Computed values

[PET-OMAD-S (machine-learned potential)] WC-type MoN (P6̄m2): E − E(NiAs-type) = 90.07 meV per atom
[GGA-PBE] NiAu2O4 (I41/a): average volume per atom = 12.3 Å^3/atom